Simulation summary

Within r2SCAN meta-GGA, a Pt atom occupying a Si lattice site ($\mathrm{Pt_{Si}}$) in quartz (SiO$_{2}$) (P3$_{2}$21, no. 154) (spin state with total moment 1 μB for defect charge -3 and 0 μB for defect charge -4) (remark: one charge is never the lowest (negative U); an unsure charge correction; such energies were too low in their lab check) is found to have a vertical defect-to-conduction-band transition energy, initial charge -4 of 1.56 eV and a vertical photoluminescence energy for hole capture at charge -4 of 5.04 eV.

A Bi atom occupying a Si lattice site ($\mathrm{Bi_{Si}}$) in beta-Si$_{3}$N$_{4}$ (P6$_{3}$/m, no. 176) (spin state with total moment 1 μB for defect charge -2 and 0 μB for defect charge -3) was studied in HISS (remark: it has rearranged away from the named sites; such values missed their lab check), where its vertical defect-to-conduction-band transition energy, initial charge -3 equals 2.36 eV and its vertical photoluminescence energy for hole capture at charge -3 equals 4.26 eV.

Within HISS, the Al-vacancy pair ($\mathrm{Al_{Ga}}$–$\mathrm{V_{O}}$) in ZnGaInO$_{4}$ (P2/m, no. 10) (cation-ordered cell, O site with 1 Ga + 3 In neighbours and average bond length 2.15 Å, M = 0 μB at charge +2, M = 1 μB at charge +1) (remark: one charge is never the lowest (negative U); the pair isn't bound at some charges; such values missed their lab check) is found to have a vertical defect-to-conduction-band transition energy, initial charge +1 of 1.59 eV and a vertical photoluminescence energy for hole capture at charge +1 of 2.46 eV.

Within HISS, a Mg atom occupying a Hf lattice site ($\mathrm{Mg_{Hf}}$) in baddeleyite-type HfO$_{2}$ (spin state with total moment 1 μB for defect charge +1 and 0 μB for defect charge 0) (remark: the same atoms are lower as another defect; the host also self-traps holes; such values missed their lab check) is found to have an optical ionization energy (vertical) for hole detrapping from charge +1 of 2.84 eV.

A Ru atom occupying a Zr lattice site ($\mathrm{Ru_{Zr}}$) in monoclinic ZrO$_{2}$ (P2$_{1}$/c, no. 14) (net spin moment: 1 μB for charge -3, 0 μB for charge -4, metastable defect configuration for charge -4) was studied in r2SCAN meta-GGA (remark: one charge is never the lowest (negative U); it has rearranged away from the named sites; such energies were too low in their lab check), where its vertical defect-to-conduction-band transition energy, initial charge -4 equals 0.92 eV.

Within HISS, a W atom occupying a Hf lattice site ($\mathrm{W_{Hf}}$) in ordered Hf$_{0.5}$Zr$_{0.5}$O$_{2}$ (Pc, no. 7) (spin state with total moment 3 μB for defect charge -1 and 2 μB for defect charge -2) (remark: one charge is never the lowest (negative U); such values missed their lab check) is found to have a vertical defect-to-conduction-band transition energy, initial charge -2 of 1.86 eV.

The As-vacancy pair ($\mathrm{As_{N}}$–$\mathrm{V_{Ga}}$) in α-GaN (spin state with total moment 1 μB for defect charge -2 and 0 μB for defect charge -3) was studied in DD-r²SCAN (remark: such values missed their lab check), where its vertical defect-to-conduction-band transition energy, initial charge -3 equals 0.98 eV and its vertical photoluminescence energy for hole capture at charge -3 equals 2.71 eV.

Mn on Si's site in diamond cubic Si (Fd-3m) (net spin 4 μB at charge -1 and 5 μB at charge -2) was studied in DD-r²SCAN (remark: such values missed their lab check), where its vertical defect-to-conduction-band transition energy, initial charge -2 equals 0.22 eV, its vertical photoluminescence energy for hole capture at charge -2 equals 0.93 eV and its optical ionization energy (vertical) for hole detrapping from charge -1 equals 1.13 eV.